Q: What does r2SCAN+rVV10 give for a neutral vacant O site (VO) (site 1 of 4) in monazite-type CaO4S (24-atom cell, from the pure elements)?
A: The formation energy is 3.38 eV.

Task: estimate the r2SCAN meta-GGA result for a neutral vacant C site (VC) in trigonal CHfZr [P3m1, #156] (27-atom cell).
Answer: mean outward shift of the defect site's first shell of neighbours 0.060 Å and largest shift of a host atom 0.063 Å

Task: estimate the r2SCAN meta-GGA result for the (10-10) trigonal F6Li2Nb surface [P-31m, #162] (8.6 Å film) (remark: doubtful: a missing or small moment may come from starting with too little spin, or none).
Answer: work function 2.80 eV

Q: What does HSE06 hybrid DFT give for a substitutional Ta impurity at the Zr site (TaZr) (11-fold site) in hexagonal Hf2Zr7 [P-62m, #189] (1 in 21) (remark: doubtful: it includes the strain energy of another functional's geometry)?
A: The substitution energy is 0.59 eV.

Q: What does DFT (PBEsol) give for a (001) film of Pt6Ni2Al (about 8 Å thick (on the ordered crystal's own axes))?
A: The work function is 5.35 eV.

Measurements on SeSn (Pnma) find a hole mass of 0.15 m_e (orthorhombic, distorted NaCl).
Q: What does r2SCAN+rVV10 give for orthorhombic SeSn [Pnma, #62]?
A: The hole mass (harmonic mean over directions) is 0.316 m_e.

Task: estimate the DFT (PBEsol) result for a neutral vacant F site (VF) in cubic F3NiRb (30-atom cell).
Answer: mean outward shift of the defect site's first shell of neighbours 0.022 Å and largest shift of a host atom 0.084 Å

Q: What does r2SCAN meta-GGA give for the (100) tetragonal Cl3CsSr surface [P4/mbm, #127] (11.6 Å film)?
A: The electron affinity is 1.70 eV.